Task: estimate the TASK result for Mg_In with added H near the a-HfO2/a-In2O3 interface (a-In2O3 side of interface 1, d = 3.0 Å) (remark: one site in one model; the glass itself may hold the carrier; its depth differs with its charge; the same calculation in HSE06 missed its lab check).
Answer: +2/0 trap level above the valence band edge of amorphous In2O3 0.16 eV